formula; symmetry; system; method; remark; net spin moment [μ_B/atom]
Co5B2; C2/c, No. 15; -; DFT-LDA; -; 0.66
Mn3Al5; Cmmm; -; BEEF-vdW; -; 0.00
NaLi2CrO4; I-42m, No. 121; at 2.5 gigapascals; GGA-PBEsol; -; 0.12
Sc2Ni3MnGe4; P-4m2, No. 115; -; GGA-PBEsol; doubtful; 0.19